r2SCAN meta-GGA predicts that C14 YOs2 (space group P6_3/mmc, #194) ((0001) in-plane biaxial strain of +1.2%) has an atomic volume of 18.0 Å^3/atom.

MACE-MPA-0 (machine-learned potential) gives NiPdZn10 (space group Imm2, #44) (+2.25% uniaxial strain parallel to [010]) an atomic volume of 14.1 Å^3/atom.